{"formula": "monoclinic As2GaIn3N2", "sg": "#8", "xc": "PET-MAD-S 1.6+D3(BJ) (machine-learned potential)", "formation energy [eV per atom]": -0.18}
{"formula": "monoclinic Be2Bi3SbSi2", "sg": "#5", "xc": "PBEsol", "formation energy [eV per atom]": 0.27}
{"formula": "monoclinic As3Ca2Ge4P", "sg": "#6", "xc": "HSE06", "remark": "doubtful: it includes the strain energy of another functional's geometry", "formation energy [eV per atom]": -0.42}
{"formula": "orthorhombic As2BaCdSr", "sg": "#36", "xc": "optB88-vdW", "remark": "doubtful: it includes the strain energy of another functional's geometry", "formation energy [eV per atom]": -1.05}
{"formula": "Mg2CoZnCu2", "sg": "C2/m", "xc": "r2SCAN", "formation energy [eV per atom]": -0.04}
{"formula": "rhombohedral BaMgTe2", "sg": "#166", "xc": "r2SCAN", "formation energy [eV per atom]": -1.47}
{"formula": "rhombohedral Cs2H9RbZn3", "sg": "#166", "xc": "LDA", "remark": "doubtful: it includes the strain energy of another functional's geometry", "formation energy [eV per atom]": -0.28}
{"formula": "trigonal Br6CsGeSb", "sg": "#149", "xc": "PET-OMAD-S (machine-learned potential)", "formation energy [eV per atom]": -1.00}
{"formula": "Sr2Ca2Zn2Bi3As", "sg": "Cm", "xc": "PET-OMat-S (machine-learned potential)", "formation energy [eV per atom]": -0.74}
{"formula": "Cd2HgMgSSe3", "sg": "Pm", "xc": "r2SCAN", "formation energy [eV per atom]": -0.83}
{"formula": "trigonal IrNi3Rh5", "sg": "#157", "xc": "LDA", "remark": "doubtful: it includes the strain energy of another functional's geometry", "formation energy [eV per atom]": 0.07}
{"formula": "tetragonal IrNiSn4", "sg": "#123", "xc": "HSE06", "formation energy [eV per atom]": -0.29}
{"formula": "SrPbF6", "sg": "Fm-3m", "xc": "HSE06", "formation energy [eV per atom]": -2.81}
{"formula": "tetragonal InNi5P", "sg": "#123", "xc": "PET-OMat-S (machine-learned potential)", "formation energy [eV per atom]": -0.31}
{"formula": "orthorhombic FePSe", "sg": "#31", "xc": "optB86b-vdW", "remark": "doubtful: it includes the strain energy of another functional's geometry", "formation energy [eV per atom]": -0.43}
{"formula": "tetragonal ScTi5W2Zn4", "sg": "#139", "xc": "LDA", "remark": "doubtful: it includes the strain energy of another functional's geometry", "formation energy [eV per atom]": -0.16}
{"formula": "NbPt", "sg": "P4/mmm", "xc": "LDA", "formation energy [eV per atom]": -0.70}
{"formula": "rhombohedral Os3RuSe8", "sg": "#148", "xc": "PBEsol", "formation energy [eV per atom]": -0.31}
{"formula": "Au2AgSn", "sg": "I-4m2", "xc": "HSE06", "remark": "doubtful: it includes the strain energy of another functional's geometry", "formation energy [eV per atom]": -0.04}
{"formula": "cubic IrNbSn", "sg": "#216", "xc": "PBEsol", "formation energy [eV per atom]": -0.53}
{"formula": "tetragonal AsCdCs", "sg": "#129", "xc": "LAK", "formation energy [eV per atom]": -0.53}
{"formula": "orthorhombic AgKSe4TaTl", "sg": "#23", "xc": "HSE06", "formation energy [eV per atom]": -0.80}
{"formula": "Zr3Al3Si2C4", "sg": "P-3m1", "xc": "AM05", "formation energy [eV per atom]": -0.25}
{"formula": "trigonal PdSeTe", "sg": "#156", "xc": "PBEsol", "formation energy [eV per atom]": -0.36}